Calculated properties

[r2SCAN] RhTa₄ (#87): shortest Ta–Rh distance = 2.80 Å
[r2SCAN] AmCl3 (P63/m): shortest Am–Cl distance = 2.89 Å
[r2SCAN] InLa₃Pt (#12): shortest La–Pt distance = 2.84 Å, nearest-neighbour In–In distance = 3.03 Å
[r2SCAN] Cu₆Ga₆Mg (#71): shortest Cu–Ga distance = 2.51 Å, nearest-neighbour Cu–Cu distance = 2.52 Å, nearest-neighbour Ga–Ga distance = 2.53 Å, shortest Mg–Ga distance = 2.89 Å